Simulation summary

Crystal	Symmetry	System	Functional	Result	measured
NpSn3	P4/mmm	+0.5% biaxial strain in the (100) plane	HSE06	D(E) averaged from about 0.4 eV below to about 0.4 eV above EF 0.429 states/eV per atom; maximum local spin moment 3.826 μ_B	unstrained NpSn3 (Pm-3m): ordered moment = 0.28 μB (for Np)
tetragonal ordered In0.5Ga0.5Se	No. 123	-	rSCAN	D(E) averaged from about 0.4 eV below to about 0.4 eV above EF 0.360 states/eV per atom	-
tetragonal ordered La2Ni3RhSi0.5Ge3.5	No. 121	-	AM05	D(E) averaged from about 0.4 eV below to about 0.4 eV above EF 0.625 states/eV per atom	-
trigonal Al3 As3 B5 N5	No. 156	-	r2SCAN+rVV10	D(E) averaged from about 0.4 eV below to about 0.4 eV above EF 0.272 states/eV per atom	-
CaTi2O4	Cmcm	+4.5% shear strain between [100] and [001]	r2SCAN	D(E) averaged from about 0.4 eV below to about 0.4 eV above EF 0.428 states/eV per atom; E(ε) − E(0) 6.888 meV per atom; shearing stress (τ) 4.534 GPa	-
triclinic Co4 Fe1 Ni12 Pt1	No. 2	uniaxial strain ε = -1% along [100]	r2SCAN	D(E) averaged from about 0.4 eV below to about 0.4 eV above EF 0.931 states/eV per atom; spin polarization near EF -70.16 %; maximum local spin moment 3.089 μ_B; E(ε) − E(0) 0.935 meV per atom; uniaxial stress (tension positive) -2.870 GPa	-
triclinic ordered CdS0.4Se0.4Te0.2	No. 2	-	r2SCAN	D(E) averaged from about 0.4 eV below to about 0.4 eV above EF 0.094 states/eV per atom	-
tetragonal Hf1 Mg1 Pt1 Zn1	No. 129	-	TM	D(E) averaged from about 0.4 eV below to about 0.4 eV above EF 0.404 states/eV per atom	-